polar o-phase (Pca21) HfO2 (101) film with 8 layers of metal ions and vacuum on both sides, polarization along c, HF adsorbed on both sides, 1 per side per 36 Å² surface cell
functional: r2SCAN+rVV10
remark: not checked against measurements
mean bond length of F bound to 1 cation (at the polarization's negative face): 1.92 Å
mean Bader charge of F bound to 1 cation (at the polarization's negative face): -0.70 e
average bond length of 3-fold coordinated O at the negative polar surface: 2.09 angstrom
average partial charge (Bader) of O with cation coordination number 3 at the negative polar surface: -1.30 e
average cation–OH bond length for 1-fold coordinated OH on the negative polar surface: 1.92 angstrom
mean q_Bader of OH bound to 1 cation (P− surface): -0.60 e

polar o-phase (Pca21) ZrO2 (011) film with 8 layers of metal ions and vacuum on both sides, bulk P ∥ c, 1×2 cell, 1 × [F⁻(ads) on the +P face, substitutional F_O on the −P face] per 76 Å² cell
functional: r2SCAN+rVV10
remark: not checked against measurements; it may have no barrier to the lower form; only metastable
mean bond length of F bound to 1 cation (at the polarization's negative face): 1.92 Å
mean Bader charge of F bound to 1 cation (at the polarization's negative face): -0.71 e
average bond length of 2-fold coordinated O at the negative polar surface: 2.01 angstrom
average partial charge (Bader) of O with cation coordination number 2 at the negative polar surface: -1.29 e
average bond length of 3-fold coordinated O at the negative polar surface: 2.12 angstrom
average partial charge (Bader) of O with cation coordination number 3 at the negative polar surface: -1.31 e

freestanding (110)-oriented monoclinic Hf0.5Zr0.5O2 (P21/c) thin film with a thickness of 8 cation layers, ordering: alternating Hf/Zr planes, surface substitution: O → 2 F, substitutions per face per cell: 2, cell area: 38 Å²
functional: r2SCAN+rVV10
remark: not checked against measurements
mean bond length of F bound to 1 cation (at the face with the higher vacuum level): 1.89 Å
mean Bader charge of F bound to 1 cation (at the face with the higher vacuum level): -0.66 e
mean M–(μ_2-F) bond distance on the face with the higher vacuum energy level: 2.12 angstrom
average Bader charge of F bonded to 2 cations at the surface with the higher vacuum level: -0.75 e
mean M–(μ_3-F) bond distance on the face with the higher vacuum energy level: 2.24 angstrom
average Bader charge of F bonded to 3 cations at the surface with the higher vacuum level: -0.78 e